With revPBE, we obtain for monoclinic GaAlS3 (100) (space group C2/m, No. 12) (22.7 Å thin film) an ionization potential (IP) of 6.09 eV. With PBE, we obtain for monoclinic Ge5STe4 (010) (space group Cm, No. 8) (8.3 Å thin film) an ionization potential (IP) of 4.82 eV. With r2SCAN, we obtain for trigonal Al2NP (11-20) (space group P3m1, No. 156) (8.6 Å thin film) an ionization potential (IP) of 5.23 eV. Calculations on the (110) surface of CrVO4 (space group I41md) (6.8 Å film) with PBE yield an ionization potential (IP) of 6.20 eV. Calculations on a sheet of Bi3SbSe3Te3 (space group Cm) (2 layers) with HSE06 (remark: doubtful) yield an ionization potential (IP) of 5.49 eV. With PBEsol, we obtain for the (010) surface of ZrTiO4 (space group P21/m) (3.6 Å film) an ionization potential (IP) of 7.76 eV. Calculations on a two-dimensional structure of monoclinic In6Te3Se2S (space group Cm, No. 8) (number of layers: 1) with PBE+D3(BJ) (remark: doubtful) yield an ionization potential (IP) of 5.16 eV. With HSE06, we obtain for orthorhombic ZrTi3O8 (100) (space group Cmmm, No. 65) (9.7 Å thin film) an ionization potential (IP) of 8.38 eV. With HSE06@PBE, we obtain for rhombohedral CdZnSSe (11-20) (space group R3m, No. 160) (8.2 Å thin film) an ionization potential (IP) of 6.50 eV. With PBEsol, we obtain for trigonal AlGaN2 (11-20) (space group P3m1, No. 156) (9.4 Å thin film) an ionization potential (IP) of 5.87 eV. With PBEsol+D3(BJ), we obtain for a slab model of the (100) surface of Ga2O3 (approximately 12 Å thick, with Al on the outermost Ga sites) an ionization potential (IP) of 6.80 eV. Calculations on tetragonal LaCoSi (100) (space group P4/nmm, No. 129) (4.0 Å thin film) with optB86b-vdW yield an ionization potential (IP) of 3.16 eV.